When a surface Al atom (bonded to 3 O, and to F of the adsorbate; 0.6 Å below the adsorbate-free surface's top heavy atom) beside reacted HF (split into F (on Al) and H (on O)) on bare a-Al₂O₃ surface (0.90 nm⁻² coverage) is calculated with r²SCAN on r²SCAN+rVV10 geometries (remark: one small patch, and a learned potential made the glass; other products may be lower), the Bader charge of Al (ground state) is 2.49 e and the Bader charge of Al (with the core hole, counting its charge) is 3.00 e.
We ran r²SCAN on r²SCAN+rVV10 geometries on a surface Al atom (bonded to H and 6 Al; 0.4 Å above the adsorbate-free surface's top heavy atom) beside reacted HBr (split into Br (on Al) and H (on Al)) on clean (111) surface of aluminum (0.91 nm⁻² coverage) (remark: other products may be lower) and found that its Bader charge of Al (ground state) is 0.89 e and its Bader charge of Al (with the core hole, counting its charge) is -0.46 e.
When interstitial Al in CoSi₂ (space group No. 225) is calculated with r2SCAN, the Bader charge of Al is 2.38 e, the magnetic moment of Al is 0.0 μB, the relaxation volume is 9.0 Å³, the shortest Al-Si distance is 2.47 Å and the shortest Al-Co distance is 2.58 Å.
We ran r2SCAN on Al on Ta's site at the top of the slip by 1/2[1-11] on (110) in Ta (space group Im-3m) and found that its Bader charge of Al (on the site nearest the fault plane) is 0.00 e, its distance from Al to its nearest atom (on the site nearest the fault plane) is 2.821 Å, its Bader charge of Al (far from the fault) is -0.07 e, its distance from Al to its nearest atom (far from the fault) is 2.882 Å and its relaxation volume (far from the fault) is -2.0 Å³.